Calculated properties

O-adsorbed Ag(111) (θ = 13.9 O/nm², initially adsorbate-free surface), reaction H2O(g) → O(surface) + H2(g), 0.86 nm² supercell by RPBE//r2SCAN+rVV10 (remark: r2SCAN+rVV10 missed its lab check; a rebuilt layer, which a real surface needn't reach) → integral reaction energy at this coverage, averaged from zero coverage 2.37 eV
Si3N4 on polar-face GaN, Ga atom (bonded to 4 N at 1.84 to 1.96 Å; 1.8 Å from the defect's centre; 1.5 Å into the GaN from the interface at the N face (000-1) of GaN) at an N dangling bond (backed by three Ga) (charge -1; 0.9 Å into the GaN from the interface at the N face (000-1) of GaN) in a stack by r2SCAN ΔSCF on HSE06 geometries (remark: atoms' shifts narrowly missed their lab check; one small model of the interface) → ΔEB(Ga 2p) relative to the same atom in the defect-free system -0.96 eV
InP (indium monophosphide), chromium incorporated on the indium sublattice (CrIn), charge-state-specific ground-state geometry by HSE06 → (-/0) level relative to the valence band maximum 0.78 eV, d(ET − EV)/dp, 0/-1 level 22 meV/GPa, pressure coefficient of EC − ε(0/-1) 66 meV/GPa [lab value: InP (F-43m): defect level above the valence band = 0.96 eV (for Cr, acceptor, substitutional, PICTS)]
AlN (aluminium nitride), titanium–hydrogen complex (Ti_Al–H_i), M_tot = 0 μ_B at q = +2, M_tot = 1 μ_B at q = +1, metastable state at q = +2 by HSE06 (remark: one charge is never the lowest (negative U); the pair isn't bound at some charges; such barriers missed their lab check, and real ones can be far lower) → Marcus activation energy for electron capture by the defect in charge state +2 1.28 eV, ΔEb for hole capture, q = +1 (classical, from potential energy curves along the configuration coordinate) 0.83 eV, Marcus barrier for hole capture in charge state +1 0.72 eV
amorphous Ta2O5, one triplet O2 molecule by r2SCAN+rVV10 (remark: not checked against measurements; a learned potential made the glass; the search can miss sites where the gas takes an electron or reacts; in some cells the barrier is only a lower bound for its path, or one of the path's saddles is unconfirmed, so the barrier may be too low, or a lower path may be missing, or the gas only turns or shifts at the saddle, or the top is approximate, as no saddle converged) → median permeation barrier over 5 cells (highest point on the lowest-barrier path through the glass, relative to the free gas) 2.02 eV, permeation barrier including zero-point energy, from the gas phase to the top of the easiest path through the glass (median over 5 cells) 2.07 eV, energy barrier for diffusion along the easiest path through the glass (highest point minus lowest-energy site, median of 5 supercells) 2.06 eV, ZPE-corrected Ea for diffusion (energy maximum on the lowest-barrier route through the amorphous solid, relative to the deepest site, median of 5 cells) 2.07 eV
Hf(CH3O)(MeCp)(CH3) adsorbed on Si-terminated HfSi(210) (axes b < c < a) by optB88-vdW//rev-vdW-DF2 (remark: the same calculation in rev-vdW-DF2 missed its lab check) → energy of formation from Hf(s), CH4(g), H2O(g) and H2(g) 3.15 eV
SiO2 on 4H-SiC(11-20), Si atom (bonded to 4 C at 1.87 to 1.95 Å; 3.0 Å from the defect's centre; 3.8 Å into the 4H-SiC from the interface) at a Si vacancy (charge -1; spin moment 1 μB; 2.2 Å into the 4H-SiC from the interface) in a stack by PBEsol ΔSCF on HSE06 geometries (remark: atoms' shifts narrowly missed their lab check; one small model of the interface; includes a wider rearrangement of the stack; atoms move off their sites; the frozen core made Si's shifts 12% too large in test molecules) → Si 2p ΔBE, initial-state part (with defect minus without, same atom) -0.24 eV, final-state term of ΔEB(Si 2p) relative to the same atom in the defect-free model -0.04 eV
MgO (magnesium monoxide), sodium at an interstitial site (Na_i), +1 charge state, 1 × 10²⁰ defects per cm³, excluding phonon scattering by free carriers by HSE06 (partly with r2SCAN force constants) + T-matrix and Boltzmann transport (remark: the same calculation in r2SCAN missed its lab check on dopants that give free carriers; the defect's scattering is probably a little low; may not be converged in the phonon mesh) → lattice thermal conductivity reduction at 300 K 36 %, increase in thermal resistivity at 300 K 10 m K/kW
amorphous As2Se3, reaction As-As + HCl → As-Cl + H-As of one molecule with one As-As bond, lowest found in a search over such bonds by r2SCAN on r2SCAN+rVV10 geometries (remark: barely checked against measurements; a learned potential made the glass; probably about 0.2 eV too low, to judge by coupled cluster on molecules; a higher saddle may lie on the way) → ΔE‡ (relative to the separated gas molecule and glass) 0.83 eV
the reaction CH3CH2OH* → CH3CHOH* + H* on Mo(110) precovered with 8.9 Cl per nm², 1.12 nm² cell by harmonic transition-state theory on optB88-vdW//rev-vdW-DF2 (remark: the same calculation in rev-vdW-DF2 missed its lab check on clean surfaces' barriers; the layer rearranges into a higher form than its reference, and a lower one may exist; only an estimate, as no saddle converged) → log₁₀ of the forward rate constant kf (s⁻¹) at 200 °C -3.7, log₁₀ of the forward rate constant kf (s⁻¹) at 300 °C -1.3, log₁₀ of the forward rate constant kf (s⁻¹) at 400 °C 0.4, decadic logarithm of the reactive sticking coefficient at 300 °C in the absence of blocking by the layer -14.0
the gas-phase ligand exchange AlF3 + Si(CH3)3(N(CH3)2) → Al(N(CH3)2)F2 + SiF(CH3)3 by ωB97X-D3(BJ) → ΔS‡(298 K, 1 bar) relative to separated reactants on the singlet surface -203.5 J/(mol K), zero-point vibrational energy contribution to the enthalpy of activation from separated reactants along the singlet path 10.0 kJ/mol
amorphous 10:1:1 indium-gallium-zinc oxide, O atom (bonded to 4 In at 2.11 to 2.39 Å), quenched structure 5, no defects by LAK on r2SCAN geometries (remark: such values missed their lab check; a learned potential made the glass) → ¹⁷O quadrupole coupling constant (C_Q) 3.83 MHz